When the (11-20) surface of Ca2LaN2 in R-3m (5.5 Å film) is calculated with HSE06, the WF is 2.2 eV.
We ran PET-OMat-S (machine-learned potential) on Fe$_{5}$CoPdPt$_{3}$ in Pmm2, no. 25 and found that its volume per atom is 13 Å³ per atom.